DFT results

| compound | space group | case | functional | remark | result |
|---|---|---|---|---|---|
| tetragonal Ag8In(100) surface | I4/mmm | 8.7 Å thick film | HSEsol | - | density of states within about 0.2 eV of the Fermi level 0.272 states/eV per atom |
| monoclinic Y4Co4InGa | C2 | - | MS-B86bl | - | density of states within about 0.4 eV of the Fermi level 0.764 states/eV per atom; spin polarisation near the Fermi level -12.83 %; largest spin moment on one atom 0.709 μB |
| tetragonal Fe7Ir(100) surface | I4/mmm | 6.0 Å thick film | r²SCAN+rVV10 | doubtful | spin polarisation near the Fermi level -59.20 % |
| orthorhombic ZrSnS4(110) surface | Imma | 10.3 Å thick film | LDA | - | electron affinity 5.40 eV |
| tetragonal Mn2GeSe4(101) surface | I-42m | 10.1 Å thick film | HSE | not the ground state; doubtful: this k-mesh is coarse for a metal | ionization energy 6.24 eV |
| monoclinic SrCuCrS3 | P2_1/m | neutral Sr-site vacancy, 24-atom simulation cell, with respect to the elemental phases | r²SCAN+rVV10 | - | defect formation energy 5.27 eV |
| NbCoP | P-62m | (10-10) surface, 10.4 Å film | HISS | - | density of states within about 0.2 eV of the Fermi level 0.496 states/eV per atom |
| CoPd3Se6 | R-3 | - | PBEsol+DMFT | - | largest lasting moment of a d shell in the paramagnet 0.164 μB; largest instantaneous moment of a d shell 1.392 μB; mass enhancement of the quasiparticles 1.138 |